1. hexagonal InN (indium nitride) (P63mc), Te replacing N at the I_1 fault, (0001) plane,, charge state +1: r²SCAN (remark: not checked against measurements) dopant segregation energy at the site closest to the fault plane, taken from the side of the polar fault with the lower dopant energy, negative values meaning segregation is favored -0.032 eV, dopant segregation energy at the most favorable site near the fault, taken from the side of the polar fault with the lower dopant energy, negative values meaning segregation is favored -0.062 eV
2. fcc-Ir(110) with post-deposition-annealed O, 8.0 atoms/nm² placed at random, 2-sample average, 125 Å² lateral cell: LAK + Boltzmann transport (remark: the same calculation in r2SCAN missed its lab check) non-specularity 1 − p of electron scattering (0 if specular) 0.586, (ρ_film − ρ_0)·t/2 for a thick film with two identical surfaces, averaged over current directions 4.15 μΩ cm nm, surface-scattering contribution to the resistivity–thickness product per surface, thick-film limit, current along [1-10] 3.11 μΩ cm nm, surface-scattering contribution to the resistivity–thickness product per surface, thick-film limit, current along [001] 5.19 μΩ cm nm
3. oxygen interstitial defect in amorphous In-Ga-Zn oxide of metal composition In:Ga:Zn = 4:1:1, charge 0, as a peroxide ion, with O bonded to In at 2.32 Å, In at 2.35 Å, Zn at 2.49 Å, and O bonded to In at 2.24 Å, In at 2.27 Å, In at 2.62 Å: r²SCAN (remark: a learned potential made the glass) d_O–O 1.495 angstrom, ω_max of the defect (harmonic, host fixed) 836 cm-1, ⟨q_Bader⟩ of those O atoms -0.72 e
4. SiBr4 adsorbed on bare Ge(100), with buckled dimers (p(2×2)), coverage 0.78 per nm², intact: r²SCAN+rVV10 (remark: at best metastable, as a reacted form is lower in r2SCAN+rVV10) surface distortion energy 0.02 eV, molecular deformation energy on adsorption 0.01 eV, interaction energy between the distorted adsorbate and distorted surface -0.58 eV, non-local van der Waals contribution to the adsorption energy -0.38 eV, ΔE_ZPE on adsorption 0.01 eV, highest normal-mode wavenumber of the adsorbate in the harmonic approximation 492 cm-1
5. the gas-phase silylation ScBr3 + SiH4 → Sc(SiH3)Br2 + HBr: PBE0-D3(BJ)//ωB97X-D3(BJ) (remark: not checked against measurements) H(products) − H(reactants) at 298 K 214.1 kJ/mol
6. monoclinic P21/c Hf0.5Zr0.5O2 with 6.25% Sn substitution on the cation sublattice and 3.12% uncompensated vacancies on the O sublattice, fully relaxed Hf15Zr15Sn2O62 supercell, one special quasi-random structure: PBEsol (remark: not checked against measurements) smallest of the three pseudocubic lattice parameters 5.089 angstrom, length of the middle pseudocubic axis 5.191 angstrom, longest pseudocubic lattice parameter 5.289 angstrom
7. wurtzite ZnO with Ti on 4.17% of the cation sites and compensating vacancies on 4.17% of the cation sites, stress-free, one quasi-random Zn44Ti2O48 cell: r²SCAN+rVV10 (remark: this method missed its lab check) high-frequency dielectric constant perpendicular to the c axis 4.22, ε_zz^∞ (z ∥ c) 4.29
8. bare monoclinic HfO2(-111), one impact of a neutral 5 eV O atom, incident along the normal, aimed at a point 0.1 Å from the highest Hf atom, on a line that passes 1.69 Å from O at the top and 0.10 Å from Hf 0.9 Å below the top, slab at 0 K: r²SCAN molecular dynamics (remark: not checked against measurements; one trajectory, not a mean) exit angle of the scattered O from the surface normal 57 degrees, O scattering angle on reflection (0 = undeflected) 123 degrees